1. gas-phase reaction AlEt3(SMe2) → AlEt3 + Me2S: a collision-limit estimate on CCSD(T)//PBE0-D3(BJ) (remark: not checked against measurements) upper-bound log10 k(p→∞) at 200 °C, with k in s⁻¹ 10.3, upper-bound log10 k(p→∞) at 300 °C, with k in s⁻¹ 11.7, upper-bound log10 k(p→∞) at 400 °C, with k in s⁻¹ 12.6
2. amorphous oxide with a metal composition of In:Ga:Zn = 1:1:4, Zn atom (bonded to 5 O; 3.16 Å from the defect) at interstitial H (charge -1; as H on metal; nearest metals In at 1.8 Å, In at 2.0 Å, Zn at 3.0 Å, Zn at 3.0 Å and Zn at 3.2 Å): r2SCAN meta-GGA (remark: such values missed their lab check; a learned potential made the glass; usually not the lowest form at this charge; includes a lasting rearrangement of the glass) ⁶⁷Zn quadrupolar coupling constant C_Q -13.0 MHz, EFG tensor asymmetry 0.70